transition-state theory on rev-vdW-DF2//r2SCAN+rVV10 predicts that the reaction O-H* + Ru(EtCp)2 → O-Ru(EtCp)* + EtCpH (Ru(EtCp)2 = bis(ethylcyclopentadienyl)ruthenium) at a full inhibitor layer of tris(dimethylamino)(methyl)silane (bound by SiMe(NMe2)3 + H* → SiC5H15N2* + C2H7N; 1.4 per nm²), less one molecule per cell, on amorphous SiO2 with 4.1 OH per nm² (1.45 nm² cell, gas at 10 Pa) (remark: not checked against measurements; one patch of a glass that a learned potential made; the slab has a lower form; with estimated vibrations) has a Arrhenius activation energy of the reaction from the adsorbed state (250 °C) of 1.98 eV, a log10 of the rate constant of the reaction from the adsorbed state in s⁻¹ (250 °C) of -6.3, a log10 of the reverse rate constant in s⁻¹ (250 °C) of 1.3, a Arrhenius activation energy of desorption of the gaseous product (250 °C) of 1.92 eV, a log10 of the rate constant of desorption of the gaseous product in s⁻¹ (250 °C) of -2.4 and a log10 of the forward rate per site in s⁻¹, ignoring the reverse reaction (250 °C) of -11.3.